Simulation summary

Q: What does DFT (r2SCAN) give for BaSbTeO6 [P312]?
A: The μ0M is 0.052 T and the spin polarization of the density of states at the Fermi level is 56 %.

Task: estimate the DFT (r2SCAN) result for TiFe2Al5 [I4/mmm].
Answer: μ0M 0.46 T and spin polarization of the density of states at the Fermi level -53 %

Q: What does DFT (r2SCAN) give for Sc4Co2NiGa [R-3m]?
A: The μ0M is 0.16 T and the spin polarization of the density of states at the Fermi level is 0.0 %.

Task: estimate the DFT (r2SCAN) result for NiRh6Ir2 [P-1].
Answer: μ0M 0.23 T and spin polarization of the density of states at the Fermi level 1 %